Simulation summary

RPBE on rescaled r2SCAN geometries gives the bound Cl–vacancy pair, with the vacancy on the C site, in Ti2AlC [#194] (Cl at a site neighboring 6 Ti) (remark: not checked against measurements) an interstitial Cl–vacancy binding energy without zero-point correction (positive = attractive) of 2.12 eV and a trapping energy of interstitial chlorine at the vacancy (positive if trapping is favourable, including r2SCAN zero-point energy) of 2.10 eV.
r2SCAN+rVV10 on rescaled r2SCAN geometries gives Cl trapped at a vacancy in Hf [P63/mmc] (Cl next to 5 Hf) (remark: not checked against measurements) an interstitial Cl–vacancy binding energy without zero-point correction (positive = attractive) of 1.15 eV and a trapping energy of interstitial chlorine at the vacancy (positive if trapping is favourable, including r2SCAN zero-point energy) of 1.16 eV.
r2SCAN+rVV10 on rescaled r2SCAN geometries predicts that the bound Cl–vacancy pair, with the vacancy on the C site, in NbC [#225] (Cl coordinated by 6 Nb and 12 C) (remark: not checked against measurements; the small cell strains the interstitial, raising its energy) has an interstitial Cl–vacancy binding energy without zero-point correction (positive = attractive) of 5.05 eV and a trapping energy of interstitial chlorine at the vacancy (positive if trapping is favourable, including r2SCAN zero-point energy) of 5.05 eV.